Calculations on BaHfPt2Bi2 (R3m) with PBE yield an average DOS within approximately ±0.4 eV of the Fermi level of 0.315 states/eV per atom.